Within r²SCAN, Pb_In in a sheet of InSbSe₃ (14.3% Pb doping) is found to have a vertical height h between the lowest and highest atoms of 6.689 Å, a doped-site bond distance d_avg, averaged over the 6 nearest neighbours of 2.975 Å and a relative change in area per atom of 1.048 %.

Within GGA-PBEsol, tetragonal MoRh₆Sn (P4/mmm) is found to have an electronic density of states near the Fermi level (within about 0.4 eV) of 0.728 states/eV per atom.

the (11-20) rhombohedral RhPt₂Zn surface (R-3m) (slab thickness = 9.6 Å) was studied in vdW-DF-cx, where its magnetization M equals 0.10 μ_B/atom.

A (110) surface slab of dimanganese arsenide (Mn₂As) (around 8 angstroms thick, outermost manganese swapped out for copper) was studied in HISS, where its magnetization M equals 1.05 μ_B/atom.

The (101) surface of Ti2Cr (I4/mmm) (14.5 Å film) was studied in BLYP, where its electronic density of states near the Fermi level (within about 0.2 eV) equals 1.678 states/eV per atom.

Hg8MgCdSe8Te2 (C2) was studied in HSE, where its calculated electronic band gap equals 0.21 eV.

Within HSE, Y_La in monoclinic lanthanum tantalate (25% Y doping) is found to have a calculated largest energy gap near the Fermi level of 5.090 eV and a calculated E_gap (HOMO-LUMO) of 5.090 eV.

hexagonal Ba₂Mg₆Sn₃ (P-62m) was studied in GGA-PBEsol (remark: without LO-TO splitting), where its top zone-centre optical mode equals 277 cm⁻¹.

monoclinic Mg₂Pd₃Zn₄ (C2/m) was studied in PET-OMat-S (machine-learned potential), where its E_form equals -0.48 eV per atom.

Sc substituting for In (site 2 of 2) in CdIn2Se4 (Fmm2) (1 in 8) was studied in r²SCAN, where its a-axis length equals 8.264 Å, its unit cell dimension b equals 8.264 Å, its c-axis length equals 24.03 Å, its doped-site bond distance d_avg, averaged over the 4 nearest neighbours equals 2.580 Å and its volume change per atom equals 0.240 %.

Within HSE12, the (100) tetragonal NbW₈ surface (I4/mmm) (slab thickness = 4.8 Å) is found to have an electronic density of states near the Fermi level (within about 0.2 eV) of 0.783 states/eV per atom.

C_N[0] in rhombohedral Zr₄CuC₂N (R-3m) (32-atom simulation cell) was studied in GGA-PBEsol, where its electronic density of states near the Fermi level (within about 0.4 eV) equals 0.459 states/eV per atom.

Within GGA-PBEsol, tetragonal TaAg₂Cu (P4/mmm) is found to have a calculated electronic band gap of 0.00 eV.

Within r²SCAN, Pb substituting for Y in orthorhombic LaYO3 (Pnma) (1 in 8) is found to have an a-axis length of 6.110 Å, a unit cell dimension b of 8.552 Å, a c-axis length of 5.891 Å, a doped-site bond distance d_avg, averaged over the 6 nearest neighbours of 2.338 Å and a volume change per atom of 0.757 %.

V_Mn[0] (site 3 of 4) in tetragonal Mn₇InN₂ (P4/mmm) (40-atom simulation cell) was studied in GGA-PBEsol (remark: doubtful), where its electronic density of states near the Fermi level (within about 0.4 eV) equals 0.929 states/eV per atom, its spin polarization near EF equals -26.41 %, its total magnetization of the cell equals 21.34 μB and its largest single-site spin moment (m_max) equals 2.645 μB.

triclinic K₄In₄As₃P (P1) was studied in r²SCAN+D3(BJ), where its E_form equals -0.57 eV per atom.

Within GGA-PBEsol, orthorhombic TiTaW₄ (Cmmm) is found to have an electronic density of states near the Fermi level (within about 0.4 eV) of 0.696 states/eV per atom.

Within PET-OMat-S (machine-learned potential), V_Br[0] in cubic potassium hexabromoiridate(IV) (36-atom supercell, referenced to the pure elements) is found to have a formation energy E_f of 1.10 eV.

the (110) tetragonal Hf₂FeCu surface (P4/mmm) (slab thickness = 8.8 Å) was studied in LDA (remark: doubtful: it includes the strain energy of another functional's geometry), where its surface energy σ equals 1.97 J m-2.

triclinic In₆GaP₄As₃ (P1) was studied in r²SCAN, where its a-axis length equals 4.183 Å, its unit cell dimension b equals 5.928 Å and its c-axis length equals 15.13 Å.

Within HSE, the (010) surface of Na3BrI2 (Immm) (9.4 Å film) is found to have an IP of 6.45 eV.

the (010) orthorhombic Rb₂PdPtO₄ surface (Amm2) (slab thickness = 7.3 Å) was studied in HSE, where its electronic density of states near the Fermi level (within about 0.2 eV) equals 0.486 states/eV per atom.

Within r²SCAN, the (11-20) surface of BaSrSbI (R3m) (9.8 Å film) is found to have a surface energy σ of 0.53 J m-2.

trigonal Ba₅V₅O₁₄ (P-3m1) was studied in AM05 (remark: doubtful: it includes the strain energy of another functional's geometry), where its E_form equals -2.80 eV per atom.